DFT results

r2SCAN shifted to the HSE06 gap gives KNaZnO₂ in C2/c, no. 15 a refractive index (589 nm, nearly ⊥ bc plane) of 1.74, a nb(589 nm) of 1.74 and a 589 nm refractive index for polarization 5° off the c-axis of 1.81. r²SCAN predicts that Cs8Au5I in I-4 has a Cs 5p electron count per atom (filled states) of 6.0, a DOS-weighted average of E − EF over occupied Cs 5p states of -10.90 eV, an Au 5d electron count per atom (filled states) of 9.9, a DOS-weighted average of E − EF over occupied Au 5d states of -4.29 eV, an I 5p electron count per atom (filled states) of 5.7 and a DOS-weighted average of E − EF over occupied I 5p states of -4.65 eV.